According to r2SCAN, Al10Co2La (Cmcm, #63) has a mean atoms-in-molecules (AIM) basin volume for La of 20.9 Å^3, a mean atoms-in-molecules (AIM) basin volume for Co of 23.7 Å^3 and a mean atoms-in-molecules (AIM) basin volume for Al of 13.6 Å^3.

At the r2SCAN level, Y3Ca3Ge4 (Amm2, #38) shows a mean atoms-in-molecules (AIM) basin volume for Ca of 15.4 Å^3, a mean atoms-in-molecules (AIM) basin volume for Y of 23.1 Å^3 and a mean atoms-in-molecules (AIM) basin volume for Ge of 34.2 Å^3.